DFT results

With DFT (r2SCAN), we obtain for a neutral vacancy on the titanium sublattice (next to 6 Si, 2 Ti and 4 W) in orthorhombic MoSi4TiW2 (Pmm2, no. 25) (calculated in a cell of 32 atoms) a mean outward shift of the defect site's first shell of neighbours of -0.090 Å and a largest shift of a host atom of 0.194 Å. Calculations on a neutral vacancy on the zinc sublattice in monoclinic Ag8CaZn4 (C2/m, no. 12) (calculated in a cell of 26 atoms) with DFT (r2SCAN) yield a mean outward shift of the defect site's first shell of neighbours of -0.047 Å and a largest shift of a host atom of 0.130 Å. Calculations on a neutral Al vacancy in V7Al (Cmmm) (32-atom cell) with DFT (r2SCAN) (remark: doubtful: the result may have an error that comes from the set-up or the analysis) yield a mean outward shift of the defect site's first shell of neighbours of -0.072 Å. With DFT (r2SCAN), we obtain for a neutral Mg vacancy in Mg3Zr4 (P63/m) (28-atom cell) a mean outward shift of the defect site's first shell of neighbours of -0.004 Å and a largest shift of a host atom of 0.053 Å. Calculations on neutral antisite scandium on the gallium sublattice in trigonal Al2GaN6Sc3 (P-3m1, no. 164) (calculated in a cell of 48 atoms) with DFT (r2SCAN) yield a mean outward shift of the defect site's first shell of neighbours of 0.047 Å and a largest shift of a host atom of 0.060 Å. With DFT (r2SCAN), we obtain for a neutral vacancy on the titanium sublattice in orthorhombic C4Ta2TiW (Cmmm, no. 65) (calculated in a cell of 32 atoms) a mean outward shift of the defect site's first shell of neighbours of 0.055 Å and a largest shift of a host atom of 0.122 Å. With DFT (r2SCAN), we obtain for neutral antisite platinum on the titanium sublattice (6-fold site) in hexagonal Ge2PtTi6 (P-62m, no. 189) (calculated in a cell of 27 atoms) a mean outward shift of the defect site's first shell of neighbours of 0.029 Å and a largest shift of a host atom of 0.085 Å. Calculations on neutral antisite tungsten on the tantalum sublattice (site 1 of 3) in tetragonal Ta5W3 (P4/mmm, no. 123) (calculated in a cell of 32 atoms) with DFT (r2SCAN) yield a mean outward shift of the defect site's first shell of neighbours of -0.022 Å and a largest shift of a host atom of 0.022 Å. With DFT (r2SCAN), we obtain for a neutral vacancy on the copper sublattice (site 1 of 3) in tetragonal Cu4Ge3InSr2 (P-4m2, no. 115) (calculated in a cell of 30 atoms) a mean outward shift of the defect site's first shell of neighbours of 0.042 Å and a largest shift of a host atom of 0.150 Å. Calculations on a neutral Y-on-Ru antisite in Y4RuIr2 (R-3m) (28-atom cell) with DFT (r2SCAN) yield a mean outward shift of the defect site's first shell of neighbours of 0.158 Å and a largest shift of a host atom of 0.187 Å. Calculations on a neutral vacancy on the chromium sublattice (site 1 of 4) in trigonal Cr8GaTa3 (P3m1, no. 156) (calculated in a cell of 36 atoms) with DFT (r2SCAN) yield a mean outward shift of the defect site's first shell of neighbours of -0.060 Å and a largest shift of a host atom of 0.061 Å. Calculations on a neutral Sr-on-Ba antisite in Ba2SrAg2 (P4/mbm) (30-atom cell) with DFT (r2SCAN) yield a mean outward shift of the defect site's first shell of neighbours of -0.055 Å and a largest shift of a host atom of 0.064 Å.